We ran DFT (r2SCAN) on the (012) surface of K$_{4}$Si$_{2}$(OH)F$_{11}$ in P2$_{1}$2$_{1}$2$_{1}$, #19 and found that its surface energy γ is 0.2 J m-2. When the (130) surface of ScAlO$_{3}$ in Cmcm, #63 is calculated with DFT (r2SCAN), the surface energy γ is 1.4 J m-2. When the (101) surface of BeInAl$_{2}$SiN$_{5}$ in P1, #1 is calculated with DFT (r2SCAN) (remark: may be polar), the surface energy γ is 2.0 J m-2. When the (100) surface of Fe4Os3Ir9 in Pm-3n is calculated with DFT (r2SCAN), the surface energy γ is 3.0 J m-2. When the (010) surface of Ca$_{2}$La$_{7}$Ni$_{3}$N$_{9}$ in C2/m, #12 is calculated with DFT (r2SCAN), the surface energy γ is 0.7 J m-2. We ran DFT (r2SCAN) on the (001) surface of Hf$_{3}$TaGaSi in C2, #5 and found that its surface energy γ is 2.7 J m-2. When the (0001) surface of Gd2Co7-type La$_{2}$Co$_{7}$ is calculated with DFT (r2SCAN), the surface energy γ is 1.0 J m-2. We ran DFT (r2SCAN) on the (211) surface of Fe4CoAl5 in P4/m and found that its surface energy γ is 2.0 J m-2. We ran r2SCAN+rVV10 on the (100) surface of LiHg$_{2}$InS$_{4}$ in I$\bar{4}$, #82 and found that its surface energy γ is 0.7 J m-2. We ran r2SCAN+rVV10 on the (001) surface of HgZn3Se3S in Cm and found that its surface energy γ is 0.7 J m-2. We ran DFT (r2SCAN) on the (311) surface of Ti$_{4}$Mn$_{2}$N in Fd$\bar{3}$m, #227 and found that its surface energy γ is 2.2 J m-2. When the (102) surface of Ba$_{5}$Bi$_{2}$O$_{2}$ in P4/mmm, #123 is calculated with r2SCAN+rVV10, the surface energy γ is 0.6 J m-2.